rock salt EuS (Fm-3m, #225) was studied in PBEsol, where its longitudinal sound speed equals 4.29 km s⁻¹, its transverse sound velocity equals 2.61 km s⁻¹ and its T_D equals 293 K. When it is measured, the Debye temperature is 204 K (calorimetric, specific heat).